Computed values

Formula  Space group  Case  Theory  Remark  Result
RhPt$_{5}$  Cmmm  -3% (010) biaxial strain  DFT (r2SCAN)  without LO-TO splitting  maximum zone-center phonon frequency (no LO-TO splitting) 215 cm^-1
BaFeO$_{3}$  Pm$\bar{3}$m  -2.25% (001) biaxial strain, out-of-plane dimension fixed  PBEsol+DMFT  -  maximum dynamically screened moment of a d shell in the paramagnetic state 3.679 Bohr magnetons; largest instantaneous d-shell magnetic moment 3.851 Bohr magnetons
TiAgZn$_{2}$  Fm$\bar{3}$m  lattice fixed to that of ZrAgZn$_{2}$  DFT (LDA)  without LO-TO splitting  maximum zone-center phonon frequency (no LO-TO splitting) 220 cm^-1
Ag2WNbTa2  Cmmm, orthorhombic  -  optPBE-vdW  -  formation energy per atom 0.29 eV atom⁻¹